Computed values

Y3Pd2Sn3 intermetallic (Cmcm, orthorhombic); DFT (r2SCAN); resistivity times mean free path along worst axis: 60.8 ×10⁻¹⁶ Ω m²
iridium platinum boride (IrPtB) (Fdd2, orthorhombic); DFT (r2SCAN); resistivity times mean free path along worst axis: 26.1 ×10⁻¹⁶ Ω m²
La2TiIr4Ga3 intermetallic (P-4m2, tetragonal); DFT (r2SCAN); resistivity times mean free path along worst axis: 36.2 ×10⁻¹⁶ Ω m²
Ti12InSn3 intermetallic (Pmmm, orthorhombic); DFT (r2SCAN); resistivity times mean free path along worst axis: 25.6 ×10⁻¹⁶ Ω m²; spin polarisation of current: 37 %
Sr4InGa3 intermetallic (Pmm2, orthorhombic); DFT (r2SCAN); resistivity times mean free path along worst axis: 114 ×10⁻¹⁶ Ω m²
Zr6GeAs3P2 (C2/m, monoclinic); DFT (r2SCAN); resistivity times mean free path along worst axis: 32.9 ×10⁻¹⁶ Ω m²
Ba2Sr3Ga2 (C2/m); DFT (r2SCAN); resistivity times mean free path along worst axis: 156 ×10⁻¹⁶ Ω m²; spin polarisation of current: -16 %
Au2In3Sn intermetallic (R3m, rhombohedral); DFT (r2SCAN); resistivity times mean free path along worst axis: 13.2 ×10⁻¹⁶ Ω m²